Q: What does TASK give for interstitial H near the a-HfO2/a-In2O3 interface (3.4 Å into the amorphous HfO2 from interface 1, bonded to 1 O at charge +1, bonded to 2 Hf at charge -1) (remark: one site in one model; one charge is only metastable; not converged with the cell's size; its depth differs with its charge; the same calculation in HSE06 missed its lab check)?
A: The transition level above valence band of amorphous In2O3 (+1/-1) is 2.79 eV.